We ran PET-OMAD-S (machine-learned potential) on a neutral Se-on-S antisite (SeS) in NbWSSe3 (P3m1, #156) (24-atom cell, from the pure elements) (remark: doubtful: it includes the strain energy of another functional's geometry) and found that its formation energy E_f is 0.4 eV.
When neutral interstitial O (O_i) in InGa2P3 (P3m1, #156) (24-atom cell, from the pure elements) is calculated with r2SCAN meta-GGA, the formation energy E_f is -1.6 eV.
We ran r2SCAN+D3(BJ) on the neutral Sb vacancy (VSb) (site 3 of 3) in BiSb3SeTe5 (Cm, #8) (30-atom cell, from the pure elements) and found that its formation energy E_f is 1.8 eV.
When the neutral Mo vacancy (VMo) (site 1 of 2) in RuMo3Si8 (Cmmm, #65) (24-atom cell, from the pure elements) is calculated with WC (remark: doubtful: it includes the strain energy of another functional's geometry), the formation energy E_f is 2.1 eV.
When a neutral Li-on-In antisite (LiIn) in chalcopyrite LiInTe2 (I-42d, #122) (32-atom cell, from the pure elements) is calculated with DFT (PBEsol) (remark: doubtful), the formation energy E_f is 1.3 eV.
We ran DFT-LDA on the neutral W vacancy (VW) in 2H-WSe2 (24-atom cell, Se-rich) (remark: doubtful: it includes the strain energy of another functional's geometry) and found that its formation energy E_f is 3.2 eV.
When a neutral Al-on-P antisite (AlP) (site 1 of 2) in ordered AlP0.6As0.4 (I-4m2, #119) (50-atom cell, from the pure elements) is calculated with r2SCAN meta-GGA, the formation energy E_f is 4.6 eV.
When a neutral Mo-on-Ta antisite (MoTa) in TaWMo2N4 (P3m1, #156) (32-atom cell, from the pure elements) is calculated with PET-OMAD-S (machine-learned potential), the formation energy E_f is 1.1 eV.
We ran revPBE on neutral interstitial H (H_i) in ScInAlN3 (P3m1, #156) (24-atom cell, from the pure elements) (remark: doubtful: it includes the strain energy of another functional's geometry) and found that its formation energy E_f is 2.1 eV.
We ran RPBE on a neutral Se-on-Te antisite (SeTe) in Hf2SSe2Te (P3m1, #156) (24-atom cell, from the pure elements) (remark: doubtful: it includes the strain energy of another functional's geometry) and found that its formation energy E_f is -0.9 eV.
We ran DFT-LDA on a neutral Se-on-Mo antisite (next to 3 S and 3 Se) in Mo2SSe3 (P3m1) (24-atom cell, from the pure elements) (remark: doubtful: it includes the strain energy of another functional's geometry) and found that its formation energy E_f is 5.3 eV.
When the neutral Cu vacancy (VCu) (16-fold site) in LuCu5 (I-4m2, #119) (under -2% of biaxial strain in the (001) plane, 24-atom cell, Cu-rich) is calculated with DFT (PBEsol), the formation energy E_f is 1.4 eV.
We ran DFT-LDA on a neutral Sb-on-As antisite (SbAs) (next to 4 In) in InAlAsSb (P3m1, #156) (36-atom cell, from the pure elements) (remark: doubtful: it includes the strain energy of another functional's geometry) and found that its formation energy E_f is 0.2 eV.
When a neutral Te-on-Se antisite (TeSe) (next to 1 Bi and 2 Sb) in Bi2Sb2Se3Te3 (P1, #1) (30-atom cell, from the pure elements) is calculated with r2SCAN+D4 (remark: doubtful: it includes the strain energy of another functional's geometry), the formation energy E_f is 0.3 eV.
We ran DFT (PBE) on a neutral Hf-on-Ta antisite (HfTa) in HfTaC2 (R-3m, #166) (28-atom cell, from the pure elements) (remark: doubtful: it includes the strain energy of another functional's geometry) and found that its formation energy E_f is -0.5 eV.
We ran DFT-LDA on neutral interstitial O (O_i) in chalcopyrite CuAlS2 (32-atom cell, from the pure elements) (remark: doubtful: it includes the strain energy of another functional's geometry) and found that its formation energy E_f is -1.1 eV.
When a neutral S vacancy (next to 1 Cd and 3 Mg) in Cd2MgS3 (P3m1) (24-atom cell, from the pure elements) is calculated with DFT-LDA, the formation energy E_f is 3.9 eV.
When the neutral Zn vacancy (VZn) in MgZnGe2O6 (Pmc21, #26) (40-atom cell, from the pure elements) is calculated with PET-OMat-S (machine-learned potential), the formation energy E_f is 5.2 eV.
When neutral interstitial H (H_i) in GaP (R-3m, #166) (28-atom cell, Ga-rich) is calculated with DFT-LDA, the formation energy E_f is 1.1 eV.
We ran revPBE+D3(BJ) on the neutral As vacancy (VAs) in K2GeAs2 (Ibam, #72) (30-atom cell, from the pure elements) (remark: doubtful: it includes the strain energy of another functional's geometry) and found that its formation energy E_f is 1.5 eV.
We ran DFT (PBE) on a neutral Se-on-Pd antisite (SePd) in pyrite PdSe2 (24-atom cell, Pd-rich) (remark: doubtful: it includes the strain energy of another functional's geometry) and found that its formation energy E_f is 2.8 eV.
We ran MACE-MPA-0 (machine-learned potential) on a neutral O interstitial in CuAu-ordered Ga2PAs (P-4m2) (32-atom cell, from the pure elements) and found that its formation energy E_f is -1.5 eV.
We ran MS2 on a neutral Al-on-Ni antisite (AlNi) in RuCoNiAl (F-43m, #216) (32-atom cell, from the pure elements) (remark: doubtful: it includes the strain energy of another functional's geometry) and found that its formation energy E_f is -1.7 eV.
When a neutral Hf vacancy (next to 3 N) in Hf4Al2CN (P-3m1) (32-atom cell, from the pure elements) is calculated with DFT (PBEsol), the formation energy E_f is 3.5 eV.